Simulation summary

crystal & space group & functional & remark & result \\
\hline
Au2Ta & P63/mmc, no. 194 & PET-OMat-S (machine-learned potential) & - & elastic tensor component C44 28.08 GPa; Poisson's ratio ν_H in the Hill approximation 0.390; v_L (polycrystal) 3.729 km s⁻¹; speed of sound (shear waves, polycrystal) 1.586 km s⁻¹; Debye temperature derived from elastic moduli 203.9 K \\
Ir2MnTa & I-4m2, no. 119 & PET-OMat-S (machine-learned potential) & not the ground state & elastic tensor component C44 132.7 GPa; Poisson's ratio ν_H in the Hill approximation 0.280; v_L (polycrystal) 4.587 km s⁻¹; speed of sound (shear waves, polycrystal) 2.535 km s⁻¹; Debye temperature derived from elastic moduli 341.9 K \\
HfPdZn4 & P4/mmm & PET-MAD-S 1.6 (machine-learned potential) & - & elastic tensor component C44 71.40 GPa; Poisson's ratio ν_H in the Hill approximation 0.333 \\
ordered Mg0.2Hg0.6Zn0.2Te & R3m, no. 160 & PET-OMAD-S (machine-learned potential) & - & elastic tensor component C44 10.34 GPa; Poisson's ratio ν_H in the Hill approximation 0.363; v_L (polycrystal) 2.935 km s⁻¹; speed of sound (shear waves, polycrystal) 1.359 km s⁻¹; Debye temperature derived from elastic moduli 142.0 K \\
YPd5Te & P4/mmm & PBEsol & - & elastic tensor component C44 57.07 GPa; Poisson's ratio ν_H in the Hill approximation 0.374; v_L (polycrystal) 4.363 km s⁻¹; speed of sound (shear waves, polycrystal) 1.958 km s⁻¹; Debye temperature derived from elastic moduli 251.8 K \\
ordered Hg0.4Zn0.6Se0.8Te0.2 & R3m, no. 160 & BEEF-vdW & - & elastic tensor component C44 13.20 GPa; Poisson's ratio ν_H in the Hill approximation 0.345; v_L (polycrystal) 3.204 km s⁻¹; speed of sound (shear waves, polycrystal) 1.558 km s⁻¹; Debye temperature derived from elastic moduli 170.9 K \\
Li2Hf & P6/mmm, no. 191 & PET-MAD-S 1.6 (machine-learned potential) & - & elastic tensor component C44 27.74 GPa; Poisson's ratio ν_H in the Hill approximation 0.287; v_L (polycrystal) 3.840 km s⁻¹; speed of sound (shear waves, polycrystal) 2.100 km s⁻¹; Debye temperature derived from elastic moduli 263.2 K \\
Al3Zn2NiY3 & P-62m, no. 189 & MACE-MPA-0 (machine-learned potential) & - & elastic tensor component C44 58.82 GPa; Poisson's ratio ν_H in the Hill approximation 0.241; v_L (polycrystal) 5.001 km s⁻¹; speed of sound (shear waves, polycrystal) 2.922 km s⁻¹; Debye temperature derived from elastic moduli 356.2 K \\